First-principles data

Cd8Mg2SeSTe8 (P1) / optPBE-vdW (remark: doubtful: it includes the strain energy of another functional's geometry) / Cd4MgSTe4–Cd4MgSeTe4 mixing energy (Cm endmembers as reference) 0.207 meV atom⁻¹